First-principles data

| Compound | Symmetry | experiment | Theory | Theoretical band-gap energy [eV] |
|---|---|---|---|---|
| ordered YSb₀.₂P₀.₈ | R3̄m, no. 166 | - | hybrid DFT (HSE06) | 0.00 |
| CoFeF5 | Immm | - | r2SCAN+U | 2.66 |
| titanium sulfide TiS₂ | R3̄m, no. 166 | TiS2 (C6, P-3m1): optical gap = 0.7 eV (298 K, Ti1+xS2, x near 0) | hybrid DFT (HSE06) | 0.58 |
| francium gadolinium cadmium selenide FrGdCdSe₃ | Cmcm, no. 63 | - | hybrid DFT (HSE06) | 2.97 |